Simulation summary

Within r²SCAN+rVV10, the cubic CsAu(110)/hexagonal MoSe2(0001) interface is found to have a work of separation of 0.37 J/m², a shortest distance across of 3.43 Å and an interface dipole of -0.92 eV. the orthorhombic Cu2SnTe3(101)/hexagonal Ho(0001) interface was studied in r²SCAN+rVV10, where its work of separation equals 2.49 J/m², its shortest distance across equals 2.66 Å and its contact potential equals 1.09 eV.